Computed values

Crystal & Symmetry & Case & Theory & Remark & Result & lab value \\
\hline
rock-salt YSe & - & -3% biaxial strain in the (001) plane, other dimensions held & PBE & - & frequency of the lowest Γ-point optical mode (negative values denote imaginary frequencies) 195.1 1/cm & - \\
Al$_8$Te$_3$Se$_3$S$_2$ & Pm & - & PET-MAD-S 1.6+D3(BJ) (machine-learned potential) & - & arithmetic mean of the Voigt and Reuss shear moduli 15.70 GPa; E$_{VRH}$ 39.55 GPa & - \\
PbCdO$_2$ & - & nanosheet & rev-vdW-DF2 & - & electron effective mass 0.76 m0 & - \\
Zn$_2$HgMgS$_4$ & P3m1 & P3m1 order with 10% unlike pairs & WC & doubtful: it includes the strain energy of another functional's geometry & total energy with respect to the P3m1 configuration with 20% unlike-atom pairs 0.177 meV per atom & - \\
SnGeSb$_4$Te$_8$ & Cm & +2% uniaxial strain along [001], other dimensions held & PBEsol0 & doubtful: the step to a band edge, which was taken from another method's bands, may not hold here & calculated band gap 1.27 eV & - \\
BC8 Sn & - & -2% uniaxial strain along [001] & PBEsol & - & density 6.326 g/cc; mean nearest-neighbour (NN) spacing 2.842 Å; shortest Sn–X distance (X in the first shell) 2.842 Å; longest Sn bond length in the first coordination shell 2.850 Å; average strain perpendicular to the loading direction 0.636 % & unstrained Sn (β, white, I41/amd): density = 7298 kg/m³, or 7.298 g/cm³ (298 K) \\
CdSeMoO6 & - & sheet & PBE0@PBE & - & CBM depth below vacuum 4.25 eV & - \\
MnSeO$_4$ & Cmcm & spins alternating (001) planes & MS2 & - & max. atomic spin moment m$_s$ 4.431 μ_B & MnSeO4 (α, NiSO4 type, Cmcm): ordered moment = 4.76 μB (for Mn, 5 K, neutron diffraction) \\
SbBO3 & P21/m & - & PBE & - & formation enthalpy -1.81 eV per atom & - \\
vacancy-ordered double perovskite SnK$_2$Cl$_6$ & Fm$\bar{3}$m & -1% uniaxial strain along [111] & r²SCAN & - & elastic strain energy 0.322 meV per atom; uniaxial stress (+ tensile, − compressive) -0.278 GPa & - \\
wurtzite Si$_{0.5}$Ge$_{0.5}$ & - & - & PET-OMat-S (machine-learned potential) & - & energy per atom referenced to the Pm structure 12.64 meV per atom & - \\
FeAl2O4 & Fd-3m & +2% uniaxial strain along [110], other dimensions held & PBE & - & mean nearest-neighbour (NN) spacing 1.951 Å; shortest Al–X distance (X in the first shell) 1.939 Å; longest Al bond length in the first coordination shell 1.958 Å & - \\